Simulation summary

Formula & Space group & Theory & Formation energy [eV/atom] \\
\hline
trigonal SiO$_{4}$S & No. 156 & r2SCAN+rVV10 & -1.75 \\